Computed values

We ran PBEsol at r2SCAN's lattice on Ga_Sn-N_O in tetragonal rutile SnO2 (defect charge +4, C1 point symmetry) and found that its average distance between the defect N atom and 2 neighboring O atoms is 1.270 Å.